Computed values

DFT-PBEsol predicts that Na₄IBr₃ (space group Pm-3m) has a mean atomic volume of 28 Å³/atom.
MACE-MPA-0 (machine-learned potential) predicts that MoTiN₂ (space group P-6m2) has a mean atomic volume of 10 Å³/atom.
DFT (LDA) gives CoGe (space group Pm-3m) a mean atomic volume of 12 Å³/atom.
optB86b-vdW gives cubic Laves phase SrIr₂ a mean atomic volume of 19 Å³/atom.